1. non-crystalline In-Ga oxide of metal composition In:Ga = 1:5, Ga atom (neighbours O at 1.88, 1.91, 1.95, 1.98 and 2.03 Å; nearest metal In at 3.05 Å; 2.95 Å from the defect) at interstitial H (charge +1; as a hydroxyl; nearest metals Ga at 2.4 Å, Ga at 2.5 Å, Ga at 2.9 Å, In at 3.0 Å and Ga at 3.1 Å): HSE06 ΔSCF on r2SCAN geometries (remark: not checked against measurements; a learned potential made the glass; includes a lasting rearrangement of the glass; without the cell's charged background, about 0.2 eV higher per unit of positive charge) Ga 2p XPS binding energy shift vs. the mean over Ga atoms in the defect-free film -0.32 eV
2. non-crystalline Ga-Zn oxide of metal composition Ga:Zn = 2:1, Ga atom (neighbours O at 1.82, 1.87 and 1.89 Å; H at 1.59 Å; nearest metal Zn at 2.95 Å; 1.59 Å from the defect) at an O vacancy holding one H (charge +1; as H on metal; the missing O was bonded to 2 Ga and 1 Zn; nearest metals Ga at 1.9 Å, Zn at 2.0 Å, Ga at 2.5 Å, Ga at 2.5 Å and Zn at 3.5 Å): r2SCAN ΔSCF (remark: not checked against measurements; a learned potential made the glass; includes a lasting rearrangement of the glass; without the cell's charged background, about 0.2 eV higher per unit of positive charge) Ga 2p XPS binding energy shift vs. the mean over Ga atoms in the defect-free film 0.33 eV
3. beta-Ga2O3 in C2/m, Ca on Ga's site next to a vacancy of O, charge -1, on the O site with 3 Ga at 1.84 to 1.94 Å and the Ga site with 6 O at 1.94 to 2.07 Å, atom: Ga with 3 O at 1.87 to 1.91 Å and 1 Ga at 2.53 Å, 1.6 Å from the defect: PBEsol ΔSCF on r2SCAN geometries (remark: such values missed their lab check, which had only other elements) Ga 2p binding energy shift with respect to the corresponding site in the pristine bulk -0.55 eV, Ga 2p core-level binding energy shift relative to the average over Ga sites in the perfect crystal -0.48 eV
4. amorphous HfO₂/amorphous InGaZn₄O₇ heterostructure, Ga atom (bonded to 4 O at 1.83 to 1.94 Å; 2.8 Å from the defect's centre; 4.4 Å into the amorphous InGaZn4O7 from the interface) at an O vacancy (charge +2; 2.7 Å into the amorphous InGaZn4O7 from the interface) in a stack: r2SCAN ΔSCF on HSE06 geometries (remark: atoms' shifts narrowly missed their lab check; one small model of the interface; includes a wider rearrangement of the stack) ΔBE (Ga 2p, same atom, with defect minus without) 0.28 eV